{"compound": "bare, distorted (100) surface of cubic TaN", "system": "surface Ta atom (bonded to 5 N and H, and to C of the adsorbate; 0.7 Å below the adsorbate-free surface's top heavy atom) beside intact adsorbed SiMe2(NMe2)2, coverage 0.65 per nm²", "method": "r2SCAN ΔSCF on r2SCAN+rVV10 geometries", "remark": "its lab check passed, but had no case like this; the thin slab distorts; the surface is metastable, as it has a lower form; partly dissociated, with a bond stretched by over 18%; the slab is probably too thin, so it may be 0.4 eV off", "ΔBE(Ta 4f7/2) vs. the substrate peak [eV]": -0.19, "initial-state component of the Ta 4f7/2 binding energy shift with respect to the substrate line [eV]": -0.31, "final-state term of ΔEB(Ta 4f7/2) relative to the substrate peak [eV]": 0.12}